According to HSE06 on r²SCAN geometries, an O atom (bonded to 2 In and 1 Ga; 3.62 Å from the defect) at an O vacancy holding one H (charge -1; as H on metal; the missing O was bonded to 2 In and 2 Ga; nearest metals Ga at 1.8 Å, Ga at 2.3 Å, In at 2.5 Å, Zn at 3.4 Å and In at 3.5 Å) in melt-quenched amorphous InGaZnO4 (quench rate 270 K/ps) (remark: such values missed their lab check; a learned potential made the glass; the structure isn't a minimum in HSE06; it may ionize in a larger cell; metals trap two of the electrons, and in HSE06 such forms are almost never as stable as charge +1; includes a lasting rearrangement of the glass) has a quadrupole coupling C_Q of ¹⁷O of 5.06 MHz.
According to r²SCAN-D4//ωB97X-D3(BJ), the gas-phase dissociation ZrHCl2 → ZrHCl + Cl (remark: not checked against measurements) has a bond dissociation energy at 0 K of 5.32 eV.
At the optB88-vdW//rev-vdW-DF2 level, the reaction ScCp2* + AlH(CH3)2Cl* → Sc(CH3)Cp2* + AlH(CH3)Cl* on Al/Sc-terminated Al3Sc(111) (remark: the same calculation in rev-vdW-DF2 missed its lab check; only an estimate, as no saddle converged) shows an activation barrier from the separately adsorbed reactants of 1.09 eV.
At the rev-vdW-DF2 level, the bond scission of adsorbed Al(CH3)Cl2 that gives Al(CH3)Cl* and Cl* on molybdenum (321) (remark: the saddle is mainly another motion than the bond's breaking; further bonds break past the saddle) shows a Al-Cl distance in the transition state (breaking bond) of 2.54 Å, a magnitude of the transition state's imaginary frequency (rigid slab) of 31 cm-1, a net Bader charge on the adsorbate in the transition state of -0.51 e and a zero-point correction to the forward barrier of 0.00 eV.
At the DFT-PBEsol level, w-AlN:Sc with Sc at 25% of cation sites ((0001) growth plane, 0% biaxial strain, one quasi-random Al36Sc12N48 simulation cell, free of domain walls) (remark: not checked against measurements) shows an elastic constant C11 of 313 GPa, an elastic constant C12 of 146 GPa, an elastic constant C13 of 128 GPa, an elastic constant C33 of 224 GPa and an elastic constant C44 of 99 GPa.
According to ωB97M-V/SMD//B3LYP-D4, the second transition state in the aqueous oxidation of the Si-Si bond of SiH2(OH)-SiH2PH2 (a cluster model of phosphorus-doped silicon) by H2O2 (3 further explicit waters, etchant at 1 mol/L, multistep oxidation; at this point: 2 H transfers) has a Si-Si Wiberg bond order (bond to the leaving group) of 0.88, an intrinsic atomic orbital charge on the central Si of 0.93 e and an intrinsic atomic orbital charge on the leaving Si of 0.30 e.
At the DFT-PBEsol level, Ge-doped rutile TiO2 (1 Ge replacing Ti in 8 formula units) (single-domain (110) film, -2% epitaxial strain, C2/m phase, parent rutile axes a ≤ b, T = 0 K, fixed strain) (remark: the same calculation in r2SCAN+rVV10 missed its lab check; for one orientation of the dopants; undoped rutile TiO2 comes out much too soft) shows a mean static permittivity of 59.4, a static permittivity normal to the film of 65.2, a static permittivity along a of 56.0, a static permittivity along b of 56.0 and a static permittivity along c of 66.2.
According to DFT-HSE06, Al on Si's site next to interstitial F in alpha-quartz SiO2 (P3221) (charge +1, spin 1/2, about C1 symmetry, nucleus: F with 1 O at 1.41 Å, part of the defect, 2.98 Å from the atom with the most spin) (remark: a lower, rearranged state exists; HSE06, which gave the structure, may spread the hole too far) has a net spin on the atom (in its Voronoi cell) of -0.001 electrons.
According to r²SCAN ΔSCF on r²SCAN+rVV10 geometries, an O atom (in OH; bonded to H, and to Si of the surface; donating an H bond to N) of reacted acetic acid (split into C2H3O (on N and Si) and OH (on Si)) on bare β-Si3N4(0001) (coverage 0.67 per nm²) (remark: not checked against measurements; the surface is metastable, as it has a lower form; other products may be lower) has a core-level O 1s binding-energy shift (relative to O bonded to H and C in gaseous AcOH) of -2.78 eV, an initial-state part of the O 1s shift (relative to O bonded to H and C in gaseous AcOH) of -0.96 eV and a final-state (screening) part of the O 1s shift (relative to O bonded to H and C in gaseous AcOH) of -1.82 eV.
At the DFT-HSE06 level, the vacancy–N complex (V(C)–N(C)) in 4H-CSi (P6_3mc) (4H polytype, charge 0, spin 1/2, on the hexagonal site of C and the quasi-cubic site of C, about Cs symmetry, nucleus: Si with 4 C at 1.87 to 1.90 Å, 3.06 Å from the atom with the most spin, mean of 2 alike) (remark: rough, as it's sensitive to the k-mesh; the isotropic part lacks core polarization) shows an isotropic ²⁹Si hyperfine coupling a of -5.40 MHz and an axial ²⁹Si hyperfine coupling b (A∥ = a + 2b) of -2.47 MHz.
At the CCSD(T)//ωB97X-D3(BJ) level, gaseous TiMeCl2 (name: dichloro(methyl)titanium) (remark: not checked against measurements) shows a vertical ionization energy of 8.60 eV, an adiabatic ionization energy of 8.18 eV, a vertical electron affinity of 1.11 eV, an adiabatic electron affinity of 1.45 eV and an anion vertical detachment energy of 1.90 eV.
At the ωB97M-V//PBE0-D3(BJ) level, the gas-phase reaction Al(NH2)(NMe2)2 → Al(NH2)(NMe2) + NMe2 (remark: not checked against measurements) shows a bond dissociation enthalpy at 298 K of 393.8 kJ/mol, a Gibbs energy of reaction at 298 K and 1 bar of 335 kJ/mol, a Gibbs energy of reaction at 500 K and 1 bar of 295 kJ/mol and a Gibbs energy of reaction at 700 K and 1 bar of 256 kJ/mol.
According to CCSD(T)//PBE0-D3(BJ), the gas-phase reaction La(OiPr)3 → La(OH)(OiPr)2 + propene (remark: not checked against measurements) has an activation enthalpy at 298 K (one step) of 273.6 kJ/mol.
At the DFT-PBEsol level, HfO2 + 3.12 at.% Sr (cation basis), orthorhombic Pbca, antipolar, with 1.56% of O sites empty to balance the dopant charge (on a (111) polar-phase template at -2% epitaxial strain, in its own energetically favored orientation, one Hf31SrO63 quasirandom configuration) (remark: not checked against measurements) shows a shortest edge of the pseudocubic cell of 4.969 Å, a middle edge of the pseudocubic cell of 5.039 Å and a longest edge of the pseudocubic cell of 5.194 Å.
At the transition-state theory on r²SCAN+rVV10 level, tricarbonyl(trimethylenemethane)ruthenium adsorbed on a full inhibitor layer of acetic acid (bound by AcOH + OH* → C2H3O2* + H2O; 5.7 per nm²) on Co native oxide surface model: wurtzite CoO(0001), 5.7 OH/nm², all bridging (supercell area 1.40 nm², p_gas = 10 Pa) (remark: not checked against measurements; with estimated vibrations) shows a log10 of the equilibrium fractional coverage by the intact molecule, ignoring reactions (250 °C) of -10.4.
At the r²SCAN+rVV10//rev-vdW-DF2 level, surface decomposition of AlH3Cl* to AlH3* + Cl* on the Al termination of Al3Ta(110) (remark: this method puts whole depositions too far uphill) shows a reaction energy (each species adsorbed separately) of -0.01 eV.
At the RPBE on rescaled rev-vdW-DF2 geometries level, a substitutional Br impurity at a lattice site 5.4 Å beneath the (100) surface of Cu (remark: the same calculation in rev-vdW-DF2 missed its lab check on pure metals) shows a substitution energy (Br taken from gaseous HBr minus ½ H2, Cu returned to solid Cu) of 2.56 eV.
At the HSE06 ΔSCF on HSE06+D3(BJ) geometries level, an O atom (bonded to 1 H at 0.96 Å and 3 Hf at 2.17 to 2.61 Å; 1.3 Å into the amorphous HfO2 from the interface) in a stack of amorphous HfO2 film on a monolayer of MoS2 (remark: atoms' shifts narrowly missed their lab check; one small model of the interface) shows a core-level O 1s binding-energy shift (relative to the mean line inside the amorphous HfO2) of 1.22 eV.
At the DFT-HSE06 level, Mn substituting for Ga in monoclinic Ga2O3 (charge 0, spin 2, on the Ga site with 6 O at a mean 2.00 Å, about C1 symmetry, nucleus: Ga with 6 O at 1.94 to 2.07 Å, 3.06 Å from the atom with the most spin, mean of 2 alike) shows a quadrupole coupling eQVzz/h of ⁶⁹Ga of 10.8 MHz, a field-gradient asymmetry η of 0.14, a net spin on the atom (in its Voronoi cell) of 0.003 electrons, a net s spin on the atom (in its PAW sphere) of 0.002 electrons and a net p spin on the atom (in its PAW sphere) of 0.002 electrons.
According to transition-state theory on HSE06-D3(BJ)//r²SCAN+rVV10, tricarbonyl(cycloheptatriene)molybdenum adsorbed on a full inhibitor layer of aniline (bound by aniline + OH* → C6H6N* + H2O; 4.5 per nm²), less one molecule per cell, on a-Al2O3 (7.2 OH/nm²) (cell footprint 1.11 nm²) (remark: not checked against measurements; one patch of a glass that a learned potential made; the slab has a lower form; with estimated vibrations) has a Arrhenius activation energy of molecular desorption (250 °C) of 0.63 eV, a log10 of the rate constant of molecular desorption in s⁻¹ (150 °C) of 10.4, a log10 of the rate constant of molecular desorption in s⁻¹ (250 °C) of 11.8 and a log10 of the rate constant of molecular desorption in s⁻¹ (350 °C) of 12.8.
At the LAK + Landauer transport level, the asymmetric 44.4° grain boundary (1 -11 5)/(-1 -1 1) (Σ21) in fcc Ir (remark: the same calculation in r2SCAN missed its lab check) shows a specific resistance of 0.669 fΩ m², a mean electron reflection probability (incident from the (1 -11 5) grain) of 58.2 %, a mean electron reflection probability (incident from the (-1 -1 1) grain) of 54.6 % and a Landauer conductance per area of 0.8427 ×10¹⁵ S/m².
According to DFT-r2SCAN, As substitution for Si at the (131) TB of C54 TiSi2 (solute coverage of one atom per 0.73 nm², a < b < c setting) (remark: not checked against measurements) has a Rice-Wang change in the work of separation per solute atom (negative if embrittling) (solute at its most stable site on either fracture surface) of -0.79 eV, a change in the work of separation per area (solute at its most stable site on either fracture surface) of -0.17 J/m² and a free-surface segregation energy from a substitutional site in bulk TiSi2 (negative if bound) (solute at its most stable site on either fracture surface) of -0.81 eV.
According to LAK with a full core hole on r²SCAN geometries, an O atom (neighbours Zn at 1.87 Å (which has 4 O), Zn at 1.96 Å (4 O), In at 2.03 Å (5 O)) in a-In-Zn-O (cation ratio In:Zn = 1:3) (non-defective cell, melt-quench realization 3, spectrum broadened by 1 eV, photon energies calibrated using the experimental ZnO peak) (remark: such values missed their lab check; a learned potential made the glass) has an onset of the O K-edge absorption (where the cross-section reaches 0.25 Mb) of 530.94 eV, a centroid of the O K-edge absorption (over 528 to 548 eV) of 538.60 eV, a peak energy of the O K-edge absorption (1st of 3 peaks) of 533.1 eV, a peak energy of the O K-edge absorption (2nd of 3 peaks) of 536.9 eV and a peak energy of the O K-edge absorption (3rd of 3 peaks) of 545.7 eV.
According to r²SCAN+rVV10, the reaction SiH2(g) + H* → SiH3* (insertion in a surface bond) at a surface Si atom on H-covered Si(001)-2×1, strained by −1.5% in its plane (2.29 nm² cell) (remark: not checked against measurements; no saddle was found) has an activation barrier (from the start of the path) of 0.00 eV.